Computed values

Al$_{4}$Sb$_{3}$As in P-43m, cubic, tungsten in an interstitial position, an ordered alloy; HSE06 hybrid DFT (remark: a lower state may be missing; this method missed its lab check on levels); luminescence band width at room temperature for capture of a hole by the defect with charge 0 0.19 eV
MgZnSe2 in P-4m2, Sb on Zn's site, an ordered alloy; HSE06 hybrid DFT; luminescence band width at room temperature for capture of a hole by the defect with charge 0 0.47 eV
zinc-blende ZnS in F-43m, As on Zn's site; DD-RSH-CAM; luminescence band width at room temperature for capture of a hole by the defect with charge 0 0.52 eV